First-principles data

VO(OH)2 [C2/c, #15]
functional: r2SCAN+U+rVV10
volumetric mass density: 3.35 g/cm^3
energy above the convex hull of competing phases: -7 meV per atom
observed: density 3.24 g/cm³ (duttonite, calculated from X-ray cell)

CaEu3Cl4F4 [P4mm, #99]
functional: r2SCAN
theoretical bandgap energy: 1.14 eV

LaIrP [I4_1md, #109]
functional: r2SCAN
shear modulus μ: 46 GPa
elastic modulus (E): 123 GPa

Rb2PtAs2 [Cmcm]
functional: r2SCAN with spin-orbit coupling
VBM spin splitting (r2SCAN): 0.000 meV
valence-band-edge Rashba constant calculated with r²SCAN: 0.00 eV Å
spin splitting at the bottom of the conduction band with the r2SCAN meta-GGA: 0.000 meV
r²SCAN conduction-band-edge Rashba constant: 0.00 eV Å
valley splitting energy at the top of the valence band with the r2SCAN meta-GGA: 0.000 meV

KF3 [R-3m]
functional: G₀W₀@r2SCAN
minimum over k of Ec(k) − Ev(k) in r2SCAN-based G0W0: 7.45 eV
minimum direct gap minus fundamental gap from G0W0 on top of r2SCAN: 0.02 eV

CsPb2FeO6 [C2/m, #12]
functional: r2SCAN+rVV10
volumetric mass density: 5.99 g/cm^3
energy above the convex hull of competing phases: 101 meV per atom
energy of cohesion: 4.16 eV per atom

K2CuTaSe4 [Fddd, #70]
functional: r2SCAN
formation enthalpy: -1.11 eV per atom

AuGa2Bi [P-3m1, #164]
functional: PBE
atomic volume: 23.9 Å³ per atom

PbCdInF7 [Cm, #8]
functional: HSE06
formation enthalpy: -2.44 eV per atom

MnIrF6 [R-3, #148]
functional: r2SCAN
atomic volume: 12.5 Å³ per atom

Na3CrCl6 [P-31c, #163]
functional: r2SCAN+U
formation enthalpy: -1.82 eV per atom
observed: formation enthalpy -415.7 kcal/mol

Cu4TiS4 [Cm]
functional: PBE
atomic volume: 19.2 Å³ per atom

RbCdSb [P-6m2, #187], start: HSE06
functional: G₀W₀@HSE06
lowest direct HSE06+G0W0 bandgap: 0.89 eV
G0W0 offset of the lowest direct gap above the band gap (HSE06 starting point): 0.13 eV

ZrCu3Be2 [P6/mmm, #191]
functional: r2SCAN
magnetization M: 0.00 μ_B/atom

RhSbTe [P2_13, #198]
functional: PBE
volumetric mass density: 8.60 g/cm^3
energy above the convex hull of competing phases: -55 meV per atom
energy of cohesion: 4.10 eV per atom
observed: RhSbTe (pyrite type): density 8.96 g/cm³ (298 K, X-ray density)

Li3WO3F3 [Cm, #8]
functional: r2SCAN+rVV10
energy above the convex hull of competing phases: 45 meV per atom

RbBrO3 [R3m, #160]
functional: G0W0 with the Bethe-Salpeter equation (from r2SCAN)
theoretical optical bandgap at the G0W0/BSE level: 5.39 eV
lowest zero-momentum exciton energy EX (G0W0/BSE): 5.39 eV
theoretical exciton binding energy included in the optical gap: 1.38 eV

RhSCl [P3m1, #156]
functional: r2SCAN+rVV10
magnetization M: 0.00 μ_B/atom

LiCd2InSe4 [Pc]
functional: r2SCAN+rVV10
formation enthalpy: -0.88 eV per atom

FeGa [P4/mmm, #123]
functional: r2SCAN
formation enthalpy: -0.03 eV per atom

KLiMn2O4 [Immm, #71]
functional: r2SCAN+U+rVV10
volumetric mass density: 3.98 g/cm^3
energy above the convex hull of competing phases: 110 meV per atom

Ca4In2Te5 [R-3m, #166]
functional: HSE06
theoretical smallest direct band-gap energy Eg,dir: 1.27 eV

Tl8TeSe3 [P-4, #81]
functional: PBE
theoretical smallest direct band-gap energy Eg,dir: 0.45 eV

KNaSnSb2 [I-4m2]
functional: HSEsol
atomic volume: 31.9 Å³ per atom

NaInTe2 [I4/mcm, #140]
functional: r2SCAN+rVV10
volumetric mass density: 5.29 g/cm^3
energy above the convex hull of competing phases: -20 meV per atom
energy of cohesion: 2.93 eV per atom

MnThN3 [Pm-3m, #221]
functional: r2SCAN
formation enthalpy: -0.92 eV per atom

UPtSi [Pnma, #62]
functional: PBE
magnetization M: 0.67 μ_B/atom

MgAl2Te4 [I-4, #82]
functional: r2SCAN+rVV10
volumetric mass density: 4.34 g/cm^3
energy above the convex hull of competing phases: -19 meV per atom
energy of cohesion: 3.45 eV per atom

YNbC2 [Pnma, #62], spin polarisation off
functional: r2SCAN
theoretical bandgap energy: 0.00 eV

V2Ru4BeAs [P4/mmm, #123]
functional: r2SCAN
atomic volume: 12.8 Å³ per atom

AgBrCl4 [C222_1, #20]
functional: PBE
volumetric mass density: 2.31 g/cm^3
energy above the convex hull of competing phases: 55 meV per atom
energy of cohesion: 1.77 eV per atom

CdMn3O4 [Pm-3m, #221]
functional: r2SCAN+U
atomic volume: 11.6 Å³ per atom